Calculations on the recoil ejection of MoCl from the surface of initially bare Mo(110), then modified (added Cl: 1.2 per nm²) (kick along the outward normal to the group MoCl as a whole with ligands that it shared with its neighbours, which has 10 Mo-Mo and 2 Cl-Mo bonds to the surface and whose Mo lies 1.92 Å below the highest atom, 0.84 nm² cell at 0 K, one trajectory after a recoil of 9.083 eV) with r2SCAN molecular dynamics yield a MoCl displacement along the outward normal at t = 155.69 fs of 3.54 angstrom, a MoCl displacement along the outward normal at t = 204.81 fs of 4.01 angstrom and a MoCl displacement along the outward normal at t = 276.26 fs of 4.52 angstrom.